First-principles data

We ran HSE06 at r²SCAN's lattice on substitutional Pt paired with substitutional C (Pt_Si–C_Si) in c-Si (charge -1, Cs but nearly C3v symmetry, local vibrational mode: the highest of 2) and found that its harmonic wavenumber (64-site cell, one k-point) is 688 cm-1.
When the band of the Si-I stretch of I bonded to Si (mixed with the skeletal bend at SiH2 bonded to I and O; one mode per cell) at the reacting site before the step O-SiH2I* + H2O → O-SiH2(OH)* + HI (earlier: SiH2I2 binds at O-H and loses I as HI) on Q³ α-cristobalite SiO2(101) surface (4.9 SiOH nm⁻²) (1.6 nm² cell) is calculated with rev-vdW-DF2 (remark: such values missed their lab check in r2SCAN+rVV10; less sure, as it couples to atoms that were held), the harmonic wavenumber is 340 cm-1.
We ran PBEsol on the band of the antisymmetric N-H stretch of hydrogen-bonded NH2 bonded to Si (one mode per cell) at the reacting site after the step Mo(CO)6 → Mo(CO)5* + CO on β-Si3N4(0001) with 6.0 NH2 and 6.0 NH per nm² (1.5 nm² cell) (remark: such values missed their lab check in r2SCAN+rVV10; the product may have lower forms) and found that its harmonic wavenumber is 3495 cm-1.